Formula & Symmetry & Theory & Wavenumber of the lowest-lying optical phonon at the Brillouin zone centre (negative if imaginary) [cm-1] \\
\hline
CaAgTeCl & R-3m & PET-OMat-S+D3(BJ) (machine-learned potential) & 32.72 \\
NiPdZn10 & C2/m & PET-OMat-S (machine-learned potential) & 77.66 \\